Calculated properties

FePd₂Pt [Fmmm], AFM, alternating (001) planes by DFT (PBE) → volume 14.7 Å³/atom
CsNaH2O2 [Pm] by PBE+D3 → formation energy -1.40 eV/atom
Ca₂MnVO₆ [P4/mmm] by PET-OMat-S (machine-learned potential) → volume 11.3 Å³/atom
Tl₂RbBiI₆ [Fm-3m] by SevenNet-0 (machine-learned potential) → elastic constant C11 35.03 GPa, elastic constant C12 11.15 GPa, elastic constant C44 0.20 GPa